Simulation summary

ZnSc2O4 in Fd-3m
functional: r2SCAN+D3(BJ)
average electron effective mass: 0.48 m_e

Ge3Si3N8 in #174, N_Si[0], 28-atom cell
functional: DFT-PBE
average outward breathing displacement of the defect's nearest neighbours: -0.012 Å
largest displacement of a host atom: 0.334 Å

arsenic telluride in #12, isolated sheet, 1 layer
functional: DFT (LDA)
conduction band minimum below the vacuum level: 4.25 eV

NbMo2(1 0 0) in #69, 8.0 Å film
functional: DFT-PBE
electron work function: 3.95 eV

B2 CoFe in #221
functional: PW91
remark: doubtful
electronic DOS in a window of about ±0.4 eV centered on the Fermi energy: 0.786 states/eV per atom
spin polarisation in the vicinity of the Fermi level: -62.12 %

In5GaP6 in Pm
functional: PBEsol+D3(BJ)
remark: doubtful: it includes the strain energy of another functional's geometry
formation energy: -0.18 eV atom⁻¹

BiFeO2S in #99, Bi_Fe[0], 30-atom cell, from the pure elements
functional: DFT-PBE
formation energy: 1.61 eV

Mn2PtNi9 in #65
functional: DFT (LDA)
net magnetization: 0.85 μ_B/atom

rutile tin dioxide(1 0 0) in #136, 9.7 Å film
functional: MACE-MPA-0+D3(BJ) (machine-learned potential)
surface energy: 1.48 J m⁻²

HfZrSnSe6, isolated sheet
functional: HSE06@PBE
calculated energy gap between occupied and unoccupied states: 0.902 eV

yttrium nickel borocarbide(1 0 0) in #139, 7.1 Å film
functional: DFT-PBE
mean nearest-neighbor separation: 1.835 Å
distance between the top and bottom atomic planes of the slab: 5.497 Å
shortest interatomic distance: 1.458 Å

MnGa2Se4 in I-42m, neutral Ga-on-Mn antisite, 28-atom cell
functional: DFT-PBE
average outward breathing displacement of the defect's nearest neighbours: -0.045 Å
largest displacement of a host atom: 0.058 Å

CdZn2SSe2(0 1 0) in #8, 6.1 Å film
functional: HSE06+D3(BJ)
conduction band minimum below the vacuum level: 3.56 eV

HfTi2N3 in P-3m1, neutral B interstitial, 24-atom cell, from the pure elements
functional: DFT-PBE
formation energy: 4.95 eV

alumina, slab model of the (0001) surface, about 9 Å thick
functional: DFT-PBE
calculated band-gap energy: 4.85 eV

Ta4CN in #164, Zr_Ta (next to 3 C), 1 in 16
functional: DFT-PBEsol
a-axis lattice constant: 3.103 Å
cell length c: 9.766 Å
mean dopant–neighbour distance over the 3 closest atoms: 2.247 Å
relative change in volume per atom: 1.189 %